Calculated properties

A (100)-oriented surface of SO2Cl2 in Fdd2 was studied in r2SCAN+rVV10, where its ionization potential equals 8.49 eV. Within r2SCAN+rVV10, a (001)-oriented surface of Cs2PbCl2F2 in I4/mmm is found to have an ionization potential of 5.69 eV. Within DFT (r2SCAN), a (112)-oriented surface of Ba3GaTe4I in I4/mcm is found to have an ionization potential of 5.40 eV. Within DFT (r2SCAN), a (110)-oriented surface of Ba2AlNbO6 in Fm-3m is found to have an ionization potential of 6.06 eV. Within r2SCAN+rVV10, a (100)-oriented surface of Ag2SiS3 in Cmc2_1 is found to have an ionization potential of 6.04 eV. Within DFT (r2SCAN), a (001)-oriented surface of NaTaNb2O5F6 in C2/c is found to have an ionization potential of 7.09 eV. Within DFT (r2SCAN), a (40-41)-oriented surface of YHf3O3N3 in R-3 is found to have an ionization potential of 5.04 eV. Within r2SCAN+U, a (110)-oriented surface of trirutile Ta2VO6 is found to have an ionization potential of 4.82 eV. Within DFT (r2SCAN), a (110)-oriented surface of half-Heusler LiCdSb is found to have an ionization potential of 4.19 eV. A (11-20)-oriented surface of CaY4ReIr2AlH24 in P3m1 was studied in DFT (r2SCAN), where its ionization potential equals 4.49 eV. A (101)-oriented surface of NdBO3 in Pnma was studied in DFT (r2SCAN) (remark: 4f levels left out), where its ionization potential equals 5.73 eV. Within DFT (r2SCAN), a (110)-oriented surface of La3Ga5O12 in Ia-3d is found to have an ionization potential of 6.24 eV. Within DFT (r2SCAN), a (102)-oriented surface of ZnGa2GeN4 in I-42m is found to have an ionization potential of 5.57 eV. A (001)-oriented surface of K2TiZnSi2 in P-4m2 was studied in DFT (r2SCAN), where its ionization potential equals 1.57 eV. A (010)-oriented surface of Hg2WO4 in C2/c was studied in r2SCAN+U, where its ionization potential equals 7.07 eV. Within DFT (r2SCAN), a (001)-oriented surface of ScAlO3 in Pnma is found to have an ionization potential of 6.71 eV.